{"formula": "Cs1 F6 Li1 Ni1", "sg": "No. 149", "xc": "HSE06", "mass per unit volume [g/cm3]": 3.470, "average nearest-neighbor distance [Å]": 1.935, "lattice parameter a [Å]": 5.153, "lattice constant c [Å]": 6.504, "average distance from the Ni site to its 6 nearest neighbors [Å]": 1.771}
{"formula": "ordered TaAs0.5P0.5", "sg": "No. 44", "xc": "BEEF-vdW", "near-Fermi-level density of states (DOS, window half-width ≈ 0.2 eV) [states/eV per atom]": 0.142}
{"formula": "In1 La2 N1 Sr1", "sg": "No. 123", "xc": "r2SCAN", "remark": "doubtful", "ωp (basal plane) [eV]": 1.930}
{"formula": "La2 O2 Pb1 Sn1", "sg": "No. 99", "xc": "HSE06", "maximum phonon frequency at Γ (simulation cell) [cm-1]": 515.8, "mixing energy relative to LaSnO and LaPbO in the P4/nmm structure [meV atom⁻¹]": 3.047}
{"formula": "Li1 Rh1 Sn1 Ti1", "sg": "No. 216", "xc": "r2SCAN", "me* [mₑ]": 0.91}
{"formula": "Nb2GaB", "sg": "Cm", "xc": "PET-OMat-S (machine-learned potential)", "maximum phonon frequency at Γ (simulation cell) [cm-1]": 655.9}
{"formula": "In3 Pd3 Pt3 Sc2 Zr1", "sg": "No. 44", "case": "+2% biaxial strain in the (100) plane, other dimensions held", "xc": "PBEsol", "remark": "without LO-TO splitting", "ω_max(Γ) [cm-1]": 205}
{"formula": "Cd3 Pd2", "sg": "No. 164", "xc": "HSE06", "E_f [eV per atom]": -0.43}
{"formula": "tetragonal bismuth oxybromide", "sg": "No. 129", "xc": "PBEsol+SOC", "calculated direct band gap [eV]": 2.071, "measured": "smallest direct gap = 3.0 eV (293 K, optical absorption)"}
{"formula": "Ba2 Bi1 Nb1 O6", "sg": "No. 148", "xc": "MACE-MPA-0 (machine-learned potential)", "E_f [eV per atom]": -2.59}
{"formula": "Fe2Co", "sg": "P-3m1", "xc": "LDA", "net magnetization [Bohr magnetons per atom]": 2.26}
{"formula": "Mo2 O8 W1", "sg": "No. 164", "case": "-3% biaxial strain in the (0001) plane", "xc": "r2SCAN+rVV10", "V/N [A^3/atom]": 14.9}